First-principles data

| Formula | Case | Theory | Remark | Total-energy change from separated reactants to separated products [eV] |
|---|---|---|---|---|
| Si dangling-bond defect of the Si_2O≡Si type near the interface of SiO2 on Si(001) | 1.2 Å into the Si from interface 1, total charge 0, reaction: Si• + HF → Si-F + H | r2SCAN+rVV10 | one path at one site in one model; not checked against measurements | -0.39 |